SCAN run on ordered Zn0.5Hg0.5Br2, nanosheet, in-plane strain: +1.2%, biaxial finished: CBM depth below vacuum = 4.90 eV
DFT-PBEsol run on Sb2Te3, nanosheet, in-plane strain: -1.5%, biaxial finished: CBM depth below vacuum = 4.03 eV
DFT-PBE run on Sb2Se3, nanosheet finished: CBM depth below vacuum = 4.95 eV
DFT-PBEsol run on ordered W0.5Mo0.5S2, nanosheet finished: CBM depth below vacuum = 4.01 eV
rev-vdW-DF2 run on GeSb2SeTe3, nanosheet (remark: doubtful) finished: CBM depth below vacuum = 5.30 eV
DFT-PBE run on MoS2, nanosheet finished: CBM depth below vacuum = 4.27 eV
DFT (LDA) run on BiSbSe3, nanosheet, +1% uniaxial strain along the shortest lattice vector (remark: doubtful) finished: CBM depth below vacuum = 5.33 eV
PW91 run on BSb, nanosheet finished: CBM depth below vacuum = 4.19 eV
DFT-PBE run on Zn2NBr, nanosheet (remark: doubtful) finished: CBM depth below vacuum = 3.64 eV
DFT-r2SCAN run on GeO, nanosheet finished: CBM depth below vacuum = 2.89 eV
DFT-PBEsol run on ordered SnSe0.5Te0.5, nanosheet, in-plane strain: +1%, biaxial finished: CBM depth below vacuum = 3.58 eV
DFT (LDA) run on ordered W0.5Mo0.5O2, nanosheet finished: CBM depth below vacuum = 5.69 eV
DFT-PBEsol run on MoTe2, sheet finished: CBM depth below vacuum = 3.74 eV
HSE06@PBE run on WMoS2Se2, sheet, +0.75% biaxial strain in its plane finished: CBM depth below vacuum = 3.72 eV
DFT-PBE run on SnSe, nanosheet, in-plane strain: +2%, biaxial finished: CBM depth below vacuum = 3.48 eV
r2SCAN+rVV10 run on ZnI2, nanosheet finished: CBM depth below vacuum = 3.07 eV
DFT-PBE run on Hf2ZrS3Se3, nanosheet finished: CBM depth below vacuum = 5.07 eV
optB88-vdW run on HfSeTe, sheet (remark: doubtful) finished: CBM depth below vacuum = 4.40 eV
DFT-PBE run on TiSSe, nanosheet finished: CBM depth below vacuum = 5.67 eV
DFT-PBE run on ordered GeS0.5Se0.5, nanosheet finished: CBM depth below vacuum = 3.34 eV
DFT (LDA) run on BN, nanosheet finished: CBM depth below vacuum = 1.49 eV
DFT-PBE run on SnMgO2, nanosheet (remark: doubtful) finished: CBM depth below vacuum = 3.01 eV
HSE06@PBE run on PtSSe, sheet, +1.2% biaxial strain in its plane (remark: doubtful) finished: CBM depth below vacuum = 4.41 eV
WC run on CsF, sheet finished: CBM depth below vacuum = 0.69 eV